Simulation summary

Formula; Space group; Case; Theory; Remark; Result
CsFO2Te; Cm; -; HSE06 hybrid DFT; -; theoretical energy gap 3.2 eV
Mg12Pt9Zn4; F-43m; -; r2SCAN meta-GGA; -; magnetic moment per atom 0.0 Bohr magnetons per atom
Ge2Nd6RuS14; P3; -; r2SCAN meta-GGA; -; "shear modulus G 35 GPa; Young's modulus E 90 GPa"
BaGe3O9Si; P3; -; HSE06 hybrid DFT; -; ΔEf -2.2 eV per atom
Ge2Rh3Zr; P63/mmc; -; r2SCAN meta-GGA; -; "ρ 9.87 g/cm³; energy above the convex hull of competing phases -7 meV per atom; atomisation energy per atom 5.77 eV per atom; electronic density of states at the Fermi level N(EF) 0.29 per eV per atom"
CuAu-ordered AsGa2Sb; P-4m2; -; r2SCAN+rVV10; -; "ρ 5.49 g/cm³; energy above the convex hull of competing phases 35 meV per atom; atomisation energy per atom 3.27 eV per atom"
Ba5Ge4S3; P21/m; -; r2SCAN meta-GGA; -; ΔEf -1.5 eV per atom
Mg2RuCl6; C2/m; -; r2SCAN meta-GGA; -; "shear modulus G 11 GPa; Young's modulus E 27 GPa"
CaGa4Pt; Cmcm; -; r2SCAN meta-GGA; -; ΔEf -0.6 eV per atom
tetragonal BiClO; -; F atom occupying an O lattice site; a hydrogen-like model (on r2SCAN+rVV10's band mass); a hydrogen-like estimate; "HSE06 dopant donor ionization energy EC − ED 0.00 eV; HSE06 energy separation between the deepest defect level and the nearest band edge 0.00 eV"
Si4TaW; P6422; (10-12) face; r2SCAN meta-GGA; -; specific surface energy 2.0 J m⁻²
LaPd6S4Se4Th; P23; -; r2SCAN meta-GGA; -; magnetic moment per atom 0.0 Bohr magnetons per atom
BeGeN4SiZn; Pc; (230) face; r2SCAN meta-GGA; may be polar; specific surface energy 2.2 J m⁻²
Bi2Cs3O12Ta3; C2/m; -; r2SCAN meta-GGA; -; magnetic moment per atom 0.0 Bohr magnetons per atom
CoPdPt; R-3m; -; r2SCAN meta-GGA; -; "shear modulus G 84 GPa; Young's modulus E 223 GPa"
Li2Mo3N10Si2Ta2; R3m; (0001) face; DFT (PBEsol); -; specific surface energy 0.0 J m⁻²
As8Sr3Te3; Pmn21; neutral Sr vacancy; r2SCAN+rVV10; -; M_tot(with vacancy) − M_tot(pristine) 0.00 μB
NdO4Ta; P21/c; -; HSE06 hybrid DFT; 4f levels left out; theoretical minimum direct energy gap 5.33 eV
Cd5S4Se8Zn7; P1; -; r2SCAN meta-GGA; -; ΔEf -0.8 eV per atom
B3Cd2Ti2; P-3m1; -; r2SCAN+rVV10; -; magnetic moment per atom 0.0 Bohr magnetons per atom
Sc12V8C19; R3m; -; r2SCAN meta-GGA; the magnetic order is undecided; "max. atomic moment 0.41 μB; saturation magnetization 0.02 T; magnitude of the spin polarisation P at the Fermi energy 3 %; E(lowest non-FM order) − E(FM) -3 meV per magnetic atom"
Y4Mg4ON2Se5BrF; P-1; -; r2SCAN+rVV10; -; V/N 19 Å³ per atom
As5BiGa9Ge2Si; C2; (11-2) face; r2SCAN meta-GGA; -; specific surface energy 0.6 J m⁻²
Co3FeLa4Si4; P-42m; -; r2SCAN meta-GGA; -; magnetic moment per atom 0.0 Bohr magnetons per atom
As4CdIn2Sn; I-42m; -; HSE06+D3; -; magnetic moment per atom 0.0 Bohr magnetons per atom
IrPRh; P4/nmm; (102) face; r2SCAN meta-GGA; -; WF 4.7 eV
FK3Nb2O6; I4/mmm; -; r2SCAN meta-GGA; -; bulk modulus K 98 GPa
B6GaGe2Ni20; Fm-3m; (311) face, nonmagnetic calculation; r2SCAN meta-GGA; -; specific surface energy 2.4 J m⁻²
MnMoO12ReSr2Tl; C2/c; -; r2SCAN meta-GGA; -; V/N 15 Å³ per atom
Ca3Li4N6Si2; P-1; -; HSE06 hybrid DFT; -; theoretical minimum direct energy gap 4.14 eV
langasite-type Ga2Ge4O14Sr3; -; -; DFT (PBEsol); -; ΔEf -2.2 eV per atom
Be2MgTe5Zn2; P-4m2; (100) face; r2SCAN meta-GGA; -; specific surface energy 0.3 J m⁻²